{"formula": "I2 P1 Sb1 Sr4", "sg": "P2/m, No. 10", "xc": "hybrid DFT (HSE06)", "average distance between I and its 6 nearest neighbours [angstrom]": 3.597}
{"formula": "Cl3 I1 In2 Rb1 Tl1", "sg": "Pm, No. 6", "xc": "DFT (PBEsol)", "average distance between I and its 6 nearest neighbours [angstrom]": 3.425, "average distance between Cl and its 6 nearest neighbours [angstrom]": 3.250}